Calculated properties

When V_S⁰ (site 4 of 5) in Cd₆HgS₅Se₂ (R3m) (42-atom cell, from the pure elements) is calculated with r²SCAN, the E_form is 3.13 eV.
We ran GGA-PBEsol on NPSr₂Zn (P2₁/m) and found that its density is 4.478 g/cm^3, its mean nearest-neighbour distance is 2.252 Å, its unit-cell parameter a is 6.749 Å, its cell parameter along the b axis is 3.919 Å, its c-axis lattice parameter is 8.411 Å and its lattice angle β of the conventional cell is 107.8 deg.